VFe4Al3 (P4/mmm), Co substituting for Fe (14-fold site), 1 in 16 by PBEsol → DOS within ~0.4 eV of EF 0.794 states/eV per atom, spin polarization around the Fermi energy -41.42 %, maximum atom-resolved spin moment 0.714 μB
TaCaAs₂ (R3̄m) by LDA → DOS within ~0.4 eV of EF 0.466 states/eV per atom
Nb₂TiZrN₄ (P3m1), V_Ti[0], simulation box of 32 atoms by PBEsol+DMFT → largest local d moment surviving at long times in the paramagnet 0.074 μB, largest instantaneous d-shell magnetic moment 1.573 μB
B1 yttrium nitride, Pb_Y, 1 in every 16 substituted by HSE06 (remark: doubtful: it includes the strain energy of another functional's geometry) → substitutional energy 6.43 eV
CsRbHOCl (Cm), (010) surface, 12.9 Å film by N12 → ionization potential (IP) 3.40 eV
Al₂Mo₅Ti (R3̄m), V_Mo[0] (next to 4 Al, 9 Mo and 1 Ti), simulation box of 32 atoms by HSE06 → DOS within ~0.4 eV of EF 0.585 states/eV per atom
GaIn₃As₃Sb (Pmm2), As_Sb[0], 32-site supercell, all Δμ = 0 relative to the elemental phases by LAK (remark: doubtful: it includes the strain energy of another functional's geometry) → formation enthalpy -0.67 eV
Ni₄YSb₂(100) (P4₂/mnm), film thickness 11.1 Å by PBEsol (remark: doubtful: the cells may differ in a second way, such as a distortion that only some of them made, so their differences needn't come from the stated change) → surface formation energy 1.34 J/m2
TiZr₂N(112̄0) (P6₃/mmc), film thickness 7.9 Å by BEEF-vdW → DOS within ~0.2 eV of EF 1.032 states/eV per atom
Zn₂MgS₂Te (P3m1) by PBEsol+U → calculated widest band gap in the vicinity of the Fermi level 0.669 eV, calculated HOMO-LUMO gap 0.669 eV
AlSrSiN₃ (P2₁), P_N (next to 1 Al and 2 Si), 1 in every 24 substituted by N12-SX → calculated widest band gap in the vicinity of the Fermi level 4.247 eV, calculated HOMO-LUMO gap 4.247 eV
InSc₇ (Fm3̄m) by PBEsol (remark: doubtful: the average over energy may be far from the value at the Fermi level itself, and can even change the other way) → DOS within ~0.4 eV of EF 1.562 states/eV per atom
Al₂Ti₅C₃ (R3̄m), Si_Al, 1 in every 8 substituted by r2SCAN → substitutional energy -0.31 eV
CdBaS₂ (Pnma), V_Ba[0], simulation box of 32 atoms by HSE06 (remark: doubtful: the moment doesn't fit the electron count, so bands are partly filled on this k-mesh) → calculated widest band gap in the vicinity of the Fermi level 1.820 eV, calculated HOMO-LUMO gap 0.000 eV, net μ_spin per cell 1 μB, maximum atom-resolved spin moment 0.575 μB
Y2NiIn (P4/mmm), (110) surface, 9.6 Å film by MACE-MPA-0 (machine-learned potential) → surface formation energy 0.88 J/m2
NiAuSn8Sb10 (Cmmm) by HSE06 → formation enthalpy 0.09 eV/atom